the reactant complex of the gas-phase silylation MoI4 + SiH2Cl2 → Mo(SiHCl2)I3 + HI, triplet by ωB97X-D3(BJ) -> H–I distance (bond formed in the reaction) 3.40 Å, Mayer bond order (MBO) of the H–I bond created during the reaction 0.00